Simulation summary

Within r2SCAN+rVV10, single Bi atom on freestanding pristine monolayer 1H-WSe₂ (relaxed adsorption geometry) is found to have a net Bader charge of Bi of 0.08 e, a Hirshfeld magnetic moment of Bi of 2.66 Bohr magnetons, a total magnetic moment of 3 Bohr magnetons and a minimum Bi–Se separation of 3.69 angstrom.